compound  symmetry  theory  remark  highest phonon wavenumber at q = 0 (without LO–TO splitting) [cm⁻¹]
Au$_{2}$InSnSb$_{2}$  R3m  MACE-MPA-0 (machine-learned potential)  doubtful: it relaxed to a cell whose proportions differ from the given one's by over 8%; without LO-TO splitting  117
ScHfRu$_{2}$  P4/mmm  PET-OMAD-S (machine-learned potential)  without LO-TO splitting  286
HfTiN  Cmmm  PET-MAD-S 1.6 (machine-learned potential)  without LO-TO splitting  602
HfTiVN$_{3}$  P3m1  DFT-PBE  doubtful; without LO-TO splitting  564
Pd6Ge2Si  P-62m  MACE-MPA-0 (machine-learned potential)  without LO-TO splitting  337
Ti$_{2}$NbN$_{3}$  I4/mmm  PET-OMAD-S (machine-learned potential)  without LO-TO splitting  593
TiVSi$_{4}$  Amm2  PET-OMat-S (machine-learned potential)  without LO-TO splitting  454
Pb$_{3}$S$_{2}$Se  P-3m1  DFT-PBEsol  without LO-TO splitting  228
PdNiAg$_{2}$  Pmmm  DFT-PBE  without LO-TO splitting  199
FeCoPd  I4mm  EAM (force field)  without LO-TO splitting  259
L10 PdNi  -  MEAM (force field)  without LO-TO splitting  244
SnPtS$_{4}$  C2/m  PET-MAD-S 1.6+D3(BJ) (machine-learned potential)  without LO-TO splitting  340